Calculated properties

Task: estimate the LDA result for the (111) surface of NiCu2 in Fm-3m (9.5 Å film) (remark: doubtful: it includes the strain energy of another functional's geometry).
Answer: specific surface energy 1.36 J/m²

Q: What does PBE give for a neutral As antisite on the In site (site 1 of 2) in GaIn3P2As2 in Amm2, no. 38 (cell size N_atoms = 32)?
A: The net magnetic moment of the simulation cell (spin only) is 0.000 Bohr magnetons and the largest on-site spin moment is 0.000 Bohr magnetons.